| Compound | Symmetry | System | Functional | Remark | Result |
|---|---|---|---|---|---|
| cubic CTi | Fm-3m, cubic | V_C–B complex | r²SCAN+rVV10 on rescaled r²SCAN geometries | not checked against measurements | log10 of the vacancy-to-host-atom ratio at which half of the boron is trapped at 100 °C -21.5; log10 of the vacancy-to-host-atom ratio at which half of the boron is trapped at 400 °C -11.9; log10 of the vacancy-to-host-atom ratio at which half of the boron is trapped at 800 °C -7.5 |
| amorphous In-Ga-Zn oxide (In:Ga:Zn = 2:1:1) | - | In atom (bonded to 5 O; 3.89 Å from the defect) at an O vacancy holding two H (charge +2; as one H on metal and a hydroxyl; the missing O was bonded to 1 In, 1 Ga and 2 Zn; nearest metals In at 1.8 Å, Zn at 2.0 Å, Zn at 2.2 Å, Ga at 2.4 Å and Zn at 3.6 Å) | LAK on r²SCAN geometries | such values missed their lab check, which had only other elements; a learned potential made the glass | C_Q(¹¹⁵In) 303 MHz |
| Al0.75Sc0.25N, layered hexagonal, buckling suppressed by constraint, Zr dopant on 12.5% and compensating V_cation on 4.17% of cation sites | - | fully relaxed, single Al28Sc12Zr6N48 SQS | HSE06 on r²SCAN+rVV10 geometries | not checked against measurements | energy referenced to the wurtzite polymorph 66.2 meV per formula unit |
| Si(100)-(2×1):H surface (one H per dimer atom) after substitution of Cl for H at 5.1 sites/nm² | - | recoil ejection of SiCl from the surface, outward momentum normal to the surface imparted to the entire SiCl moiety, attached via 3 Si–Si bonds with its Si lying 1.93 Å beneath the topmost atom, 1.18 nm² simulation cell, 0 K | PBEsol on r²SCAN geometries | the same calculation in r2SCAN missed its lab check on differences between elements' cohesive energies | rigid separation energy of neutral SiCl from the surface (no atoms relaxed) 6.19 eV |
| amorphous 5:1:6 indium-gallium-zinc oxide | - | O atom (bonded to 1 In and 3 Zn; 3.26 Å from the defect) at an O vacancy (charge 0; the missing O was bonded to 1 In and 3 Zn; nearest metals In at 1.5 Å, Zn at 1.5 Å, Zn at 2.4 Å, Zn at 2.9 Å and In at 3.5 Å) | LAK on r²SCAN geometries | such values missed their lab check; a learned potential made the glass; it may ionize in a larger cell | ¹⁷O quadrupolar coupling constant C_Q 2.30 MHz |
| rutile TiO2/GeO2 (001) superlattice | - | 1 and 1 cation planes in turn, stress-free, space group Cmmm, the ideal rutile cell's axes a ≤ b, single domain at 0 K and fixed strain | PBEsol | the same calculation in r2SCAN+rVV10 missed its lab check; undoped rutile TiO2 comes out much too soft | mean static dielectric constant ε0 81.3; static dielectric constant perpendicular to the layers 179; static relative permittivity along the a axis 32.4; εb(0) 32.4; c-axis static dielectric constant 179 |
| TaP | I41md | free-standing 0.77 nm diameter [110] nanowire, 14 atoms per repeat, as Ta7P7, 300 K, current along the wire | RPBE on rescaled r²SCAN geometries | not checked against measurements; partly reconstructed from the ideal cut | ballistic conductance G with a rigid -0.2 eV shift of the Fermi level 2.28 G₀; ballistic conductance G with a rigid -0.1 eV shift of the Fermi level 2.92 G₀; ballistic conductance G with a rigid +0.1 eV shift of the Fermi level 2.02 G₀; ballistic conductance G with a rigid +0.2 eV shift of the Fermi level 2.38 G₀ |
| short-circuited TiC(001)/KNbO3(001)/TiC(001) heterostructure with KNbO3 in the tetragonal P4mm phase | - | 16 cation planes thick, ending in NbO2 below and KO above, rock-salt TiC strained to fit the film, abrupt single-domain model, polarized away from the top interface, planes counted from the interface that the polarization points away from | r²SCAN+rVV10 | not checked against measurements; the electrode is strained by up to 8.1% | layer-averaged cation Bader charge (cation layer 1) 0.80 e; layer-averaged cation Bader charge (cation layer 2) 2.86 e; layer-averaged cation Bader charge (cation layer 3) 0.83 e; layer-averaged cation Bader charge (cation layer 4) 2.87 e; layer-averaged cation Bader charge (cation layer 5) 0.83 e; layer-averaged cation Bader charge (cation layer 6) 2.87 e |
| dissociative electron ionisation of an isolated SiF2(SH) molecule into SiF2⁺, neutral SH and 2 outgoing electrons | - | - | ωB97M-V//ωB97X-D3(BJ) | not checked against measurements | thermochemical threshold at 0 K 12.39 eV |
| low-density amorphous structure of InGaZnO4 at 5.24 grams per cubic centimetre | - | O atom (bonded to 1 In and 2 Ga at 1.85 to 2.11 Å), quenched sample no. 8, free of defects | r²SCAN with semicore states | such values missed their lab check; a learned potential made the glass | ¹⁷O quadrupolar coupling constant C_Q 5.83 MHz |
| a-Al2O3 (7.2 OH/nm²) | - | reaction C5H15N2Si* + H* → CH4 + C4H12N2Si* at a full inhibitor layer of tris(dimethylamino)(methyl)silane (bound by SiMe(NMe2)3 + H* → SiC5H15N2* + C2H7N; 1.8 per nm²), simulation cell cross-section 1.11 nm² | transition-state theory on optB88-vdW//r²SCAN+rVV10 | r2SCAN+rVV10 missed its lab check on layers' densities and losses; one patch of a glass that a learned potential made; the slab has a lower form; with estimated vibrations | decadic logarithm of the rate constant for the forward step in s⁻¹ at 250 °C -0.7 |
| the first transition state in the aqueous cleavage of the Si-N bond of Si(NH2)2F-NHSiH3 (a cluster model of silicon nitride) by acid hydrolysis with H3O⁺ | - | 6 further explicit waters, etchant at 1 mol/L, associative path; at this point: Si-O forms | ωB97M-V/SMD//B3LYP-D4 | - | Wiberg bond order (WBO) of the silicon–nitrogen bond to the leaving group 0.82; central Si atomic charge (IAO) 1.86 e; intrinsic atomic orbital (IAO) charge of the departing nitrogen -1.20 e; Wiberg bond index of the forming Si–O bond 0.14 |
| single W atom adsorbed on Ir(100) | - | - | transition-state theory on r²SCAN+rVV10 | this method missed its lab check on barriers; the prefactor is assumed, and may be tenfold off | surface exchange rate per path for the adatom at 25 °C 8.3e-05 s⁻¹; surface exchange rate per path for the adatom at 100 °C 0.17 s⁻¹; surface exchange rate per path for the adatom at 250 °C 980 s⁻¹; surface exchange rate per path for the adatom at 400 °C 120000 s⁻¹ |
| h-BN | - | Hf on the B site | r²SCAN+rVV10 with HSE06 band edges | spin-orbit coupling matters here, and is left out; less sure for a partly filled d or f shell; the host's gap may be too narrow; this method missed its lab check | transition level ε(+1/0) measured from the VBM 3.86 eV; transition level ε(+1/0) measured down from the CBM 1.66 eV; transition level ε(0/−1) measured from the VBM 4.68 eV; transition level ε(0/−1) measured down from the CBM 0.83 eV |
| dissociation of adsorbed Ta(CH3)3(NH3)Cl2 to adsorbed Ta(CH3)2(NH3)Cl2 and CH3 on N-terminated ε-TaN(10-11) | - | - | RPBE//rev-vdW-DF2 | this method puts whole depositions too far uphill | reaction energy E_rxn, non-interacting separate adsorbates -1.59 eV |
| gaseous Ge(OH)(OtBu)⁻ | - | doublet, anion of: (tert-butoxo)(hydroxo)germanium | ωB97X-D3(BJ) | - | ZPVE 3.752 eV |
| cubic W | Im-3m, cubic | suspended 1.04 nm diameter [110]-oriented nanowire, 24 atoms in one repeat length | PBEsol on rescaled r²SCAN geometries | not checked against measurements | excess energy with respect to bulk at 0 K 1.501 eV per atom; excess energy normalized by the nominal surface area at 0 K 3.97 J/m2 |
| bare Ru(0001) | - | ordered monolayer of the phosphonic acid C6H7O3P (R-PO(OH)2 → RPO3H* + ½ H2, R = phenyl), 4.54 molecules per nm², 2 per cell | BEEF-vdW on rev-vdW-DF2 geometries | this kind of calculation missed its lab check; such changes were mostly too negative | Φ_coated − Φ_uncoated -2.58 eV |
| polar o-phase (Pca21) Hf0.5Zr0.5O2 (011) film with 8 layers of metal ions and vacuum on both sides | - | P ∥ c, alternating Hf/Zr planes, 1 H2O(ads)/37 Å² on each face | r²SCAN+rVV10 | not checked against measurements; it may have no barrier to the lower form; only metastable | mean M–(μ_3-O) bond distance on the face with positive bound charge 2.11 Å; mean Bader charge of 3-coordinate oxygen at the positively polarised face -1.31 e; average M–OH bond length for OH attached to 1 metal center at the P+ surface 2.01 Å; average Bader charge qB of OH attached to 1 cation on the positively polarised face -0.67 e; d_avg(OH–cation) for 2-fold coordination at the positive polar surface 2.20 Å; average Bader charge qB of OH bridging 2 cations on the positively polarised face -0.71 e |
| O vacancy decorated with 2 H atoms near the amorphous HfO2/amorphous SiO2 interface | - | 0.3 Å from interface 1 on the amorphous HfO2 side | r2SCAN | one site in one model; this method missed its lab check | oxygen-hydrogen bond length, charge state +2 0.979 Å; harmonic O-H stretch frequency at charge +2 3493 1/cm; fundamental O-H stretch frequency (anharmonic), charge state +2 3255 1/cm; harmonic ω(O-D) at charge state +2 2543 1/cm; anharmonic O-D stretch wavenumber at charge state +2 2418 1/cm |
| W-doped In2O3 (Ia-3, 6.25% of In sites substituted, 1.9×10²¹ cm⁻³) | - | periodically repeated neutral dopants, site with 6 O neighbors and point symmetry 2, r2SCAN lattice constants of the pristine host, no SOC | TASK on r²SCAN geometries | not checked against measurements; another form is close in energy, and other methods may prefer it | Fermi level position with respect to the conduction band edge (EF − Ec) 1.493 eV |
| C2F6 on the (101) face of low-cristobalite SiO2 bearing 4.9 single silanol groups per nm² | - | molecular adsorbate, areal density 0.61 nm⁻² | r²SCAN+rVV10 | - | min. nonbonded d(F···Si), F in adsorbate, Si in surface 3.28 Å; largest adsorption-induced change in C-F bond length -0.003 Å; largest change in carbon-carbon bond length on adsorption 0.003 Å |
| O adsorbed on clean Cu(111), coverage 13.7 nm⁻² | - | 0.66 nm^2 surface supercell | RPBE//r²SCAN+rVV10 | a rebuilt layer, which a real surface needn't reach; r2SCAN+rVV10 missed its lab check on level shifts | E_vac − EF 4.93 eV; ΔWF vs. unmodified surface 0.27 eV |
| gas-phase DEA pathway of HfCl4(OH2) with HfCl4⁻ as the ionic fragment and H2O as the neutral fragment | - | - | PBE0-D3(BJ)//ωB97X-D3(BJ) | not checked against measurements | thermochemical threshold at 0 K -0.53 eV |